DFT results

Formula	Symmetry	Functional	Remark	ΔH$_{mix}$ relative to Hg$_{2}$GeSe$_{4}$ (I-4) and Mg$_{2}$GeSe$_{4}$ (I-4) [meV per atom]
MgHgGeSe4	C2	WC	doubtful: it includes the strain energy of another functional's geometry	-1.342